Computed values

At the r2SCAN shifted to the HSE06 gap level, potassium lithium yttrium fluoride (KLiYF<sub>5</sub>) (No. 14) shows an onset of direct absorption at 1 per μm of 9.63 eV, a calculated onset above band gap of 0.06 eV, an onset of direct absorption at 10 per μm of 10.41 eV, a direct absorption at 589 nm of 0.00 per μm and an efficiency of an ideal solar cell 0.5 μm thick by direct absorption of 0.0 %.
According to r2SCAN+rVV10 shifted to the HSE06 gap, PrTbO<sub>2</sub>Br<sub>2</sub> (No. 99) (remark: 4f levels left out) has an onset of direct absorption at 1 per μm of 5.73 eV, a calculated onset above band gap of 0.28 eV, an onset of direct absorption at 10 per μm of 6.25 eV, a direct absorption at 589 nm of 0.00 per μm and an efficiency of an ideal solar cell 0.5 μm thick by direct absorption of 0.0 %.